zinc-blende GaAs in F-43m was studied in MS2, where its calculated minimum direct band gap equals 0.852 eV. As measured, it has a band gap of 1.43 eV (sphalerite, at Γ).

hexagonal GaS ((0001) plane strained biaxially by +2%) was studied in vdW-DF-C09, where its wavenumber of the lowest-lying optical phonon at the Brillouin zone centre (negative if imaginary) equals 21.05 1/cm.

Al1 As1 Ga1 P1 in Pm was studied in HSE06@PBE, where its calculated minimum direct band gap equals 2.098 eV.

Within GGA-PBEsol, a two-dimensional crystal of Ge1 Sb2 Te4 (biaxial in-plane strain ε = +0.75%) is found to have a mean distance to the closest neighbouring atom of 2.958 Å, a geometric thickness (center to center of the outermost atoms) of 10.86 Å, a distance from germanium to the closest atom in its first coordination shell of 2.807 Å and a longest Ge–X distance (X = first-shell neighbor) of 2.807 Å.

Within PET-MAD-S 1.6 (machine-learned potential), Al2GaP3 in Cc (-1.5% biaxial strain in the (001) plane) is found to have a volume per atom of 20 Å³/atom.

Al1 La1 Mg1 O4 in I4mm was studied in DFT-LDA, where its hole eff. mass (directional harmonic avg.) equals 2.214 mₑ.

Within GGA-PBEsol, CdCrMnO4 in C2/c is found to have a net magnetic moment μ of 0.0 μ_B/atom.

B1 Ga1 P2 in R3m was studied in r²SCAN, where its electron effective mass m* equals 0.31 mₑ.